{"formula": "Rh8Zn3Si5", "sg": "R3", "case": "spin-orbit: if heavy", "xc": "r²SCAN", "minimum over directions of the phonon-limited resistivity ρ at 300 K (r2SCAN, with SOC correction if any) [uOhm cm]": 62.83, "maximum-to-minimum directional resistivity ratio from r2SCAN with any spin-orbit coupling correction": 1.04, "phonon contribution to the resistivity at 77 K from Ziman's formula with the r2SCAN functional and any spin-orbit coupling (SOC) correction [uOhm cm]": 10.18, "relative increase in electron-phonon resistivity with temperature at 300 K in r²SCAN (spin-orbit correction included, if any) [% per K]": 0.366, "r2SCAN Drude scattering time τ of electrons at 300 K, including any SOC correction [fs]": 7.3, "bare plasma frequency from the r2SCAN functional, after any correction for spin-orbit effects [eV]": 3.22}
{"formula": "NiGe5As4", "sg": "I-4", "xc": "HSE06", "magnetization M [μB per atom]": 0.00}
{"formula": "Be2Pt2Mn", "sg": "Immm", "xc": "r²SCAN", "E_form [eV atom⁻¹]": -0.59}
{"formula": "Zr2TiS3Cl3", "sg": "Pmmn", "xc": "r2SCAN+rVV10", "G [GPa]": 28, "modulus of elasticity [GPa]": 67}